First-principles data

AgNO3 (R-3c) by DFT-r2SCAN => shortest N–O distance 1.26 angstrom, shortest Ag–O distance 2.45 angstrom